| compound | system | method | remark | electron-impact ionization rate constant (Maxwellian EEDF, Te = 2 eV) [m³/s] | electron-impact ionization rate constant (Maxwellian EEDF, Te = 3 eV) [m³/s] | electron-impact ionization rate constant (Maxwellian EEDF, Te = 5 eV) [m³/s] | electron-impact ionization rate constant (Maxwellian EEDF, Te = 10 eV) [m³/s] |
|---|---|---|---|---|---|---|---|
| gaseous BH(NEtMe) | name: (ethylmethylamido)hydridoboron | binary-encounter-Bethe (BEB) theory on G0W0 levels//ωB97X-D3(BJ) | not checked against measurements | 4.9e-16 | 3.2e-15 | 1.9e-14 | 9.5e-14 |
| gaseous MoCl5(SMe) | name: pentachloro(methanethiolato)molybdenum | binary-encounter-Bethe (BEB) theory on Hartree-Fock orbitals with an ωB97M-V threshold | not checked against measurements; its ionization threshold is unsure; spin-contaminated | 4e-16 | 3.9e-15 | 2.9e-14 | 1.6e-13 |
| gaseous AlH(NiPr2) | name: (diisopropylamido)hydridoaluminium | binary-encounter-Bethe (BEB) theory on G0W0 levels//ωB97X-D3(BJ) | not checked against measurements | 1e-15 | 6.5e-15 | 3.7e-14 | 1.8e-13 |
| gaseous Mg(OEt)2 | name: diethoxomagnesium | binary-encounter-Bethe (BEB) theory on G0W0 levels//ωB97X-D3(BJ) | not checked against measurements | 4.7e-16 | 3.8e-15 | 2.4e-14 | 1.3e-13 |
| gaseous CHF=CH | name: 2-fluorovinyl radical | binary-encounter-Bethe (BEB) theory on G0W0 levels//ωB97X-D3(BJ) | not checked against measurements | 8.9e-17 | 8e-16 | 5.7e-15 | 3.3e-14 |
| gaseous MoCl(OMe) | name: chloro(methoxo)molybdenum | binary-encounter-Bethe (BEB) theory on G0W0 levels//ωB97X-D3(BJ) | not checked against measurements | 6.4e-16 | 4.3e-15 | 2.4e-14 | 1.1e-13 |
| gaseous SbH3 | name: antimony trihydride | binary-encounter-Bethe (BEB) theory on G0W0 levels//ωB97X-D3(BJ) | not checked against measurements | 2.8e-16 | 2.1e-15 | 1.2e-14 | 5.6e-14 |
| gaseous BMe2(NC4H8) | name: dimethyl(pyrrolidino)borane | binary-encounter-Bethe (BEB) theory on Hartree-Fock orbitals with an ωB97M-V threshold | not checked against measurements | 4e-16 | 3.3e-15 | 2.3e-14 | 1.3e-13 |